Calculated properties

Compound; Space group; Functional; dip position in the reflection spectrum [nm]; Reflectivity at the dip wavelength [%]
La3Ni4In4; Immm; DFT-r2SCAN; 670; 53
SrAu2ZnGa2; P-3m1; DFT-r2SCAN; 440; 56
TiMnRu2; Fm-3m; DFT-r2SCAN; 670; 54
Ca2AuSn3; Fmmm; DFT-r2SCAN; 440; 46
Mg2NbB6; P6/mmm; DFT-r2SCAN; 410; 41
NiIn2; Fddd; DFT-r2SCAN; 660; 49
Sc4Rh5In; P4/mmm; DFT-r2SCAN; 440; 31
GeP; P-3m1; r2SCAN+rVV10; 510; 51